Computed values

Compound, Space group, System, Method, Remark, Result
AlBiLa2O6, C2/m, -, r2SCAN+rVV10, -, conduction-band effective mass 1.10 m_0
CoNi2Ru, C2/m, -, DFT (LDA), doubtful, "near-Fermi-level density of states (DOS, window half-width ≈ 0.2 eV) 1.602 states/eV per atom"
NbSe3TeW, P3m1, -, PBE+D3(BJ), -, calculated band gap 0.00 eV
AlLuPdZn, F-43m, -, PW91, -, atomic volume 17.4 Å^3/atom
AsClMg2, R3m, -, DFT (LDA), -, ΔH_f -0.86 eV per atom
TiVO4, Pmc21, +2% biaxial strain in the (001) plane, DFT (PBE), -, calculated band gap 0.00 eV
AlInPAs, R3m, "+1.6% biaxial strain in the (11-20) plane, other dimensions held", DFT (LDA), doubtful: it includes the strain energy of another functional's geometry, energy relative to the unstrained structure 25.04 meV atom⁻¹
NiFe, Pm-3m, -, MACE-MPA-0 (machine-learned potential), -, ΔH_f 0.06 eV per atom
Ca2O6SnTi, P4/mmm, -, DFT (r2SCAN), -, calculated E_g^dir 2.833 eV
C4MoNbTa2, Cm, "+2.4% biaxial strain in the (001) plane, other dimensions held", DFT (PBE), -, "near-Fermi-level density of states (DOS, window half-width ≈ 0.2 eV) 0.313 states/eV per atom; energy relative to the unstrained structure 27.32 meV atom⁻¹; average in-plane normal stress (+ tensile, − compressive) 16.40 GPa"
Hf2MgO5, Cmcm, -2.4% uniaxial strain along [010], PBE0@PBE, -, calculated E_g^dir 7.486 eV
SrZnRuO4, I4mm, -, DFT (PBEsol), -, ΔH_f -1.44 eV per atom